Calculated properties

gallium phosphide (GaP), interstitial Cu atom (Cu_i), net charge +1 e
functional: r2SCAN
interatomic separation r(Cu-P) for the 4 P atoms closest to Cu: 2.40 Å
Cu–P bond-stretching force constant (4 nearest P neighbours): 2.3 eV/Å²
interatomic separation r(Cu-Ga) for the 6 Ga atoms closest to Cu: 2.80 Å
Cu–Ga bond-stretching force constant (6 nearest Ga neighbours): 1.0 eV/Å²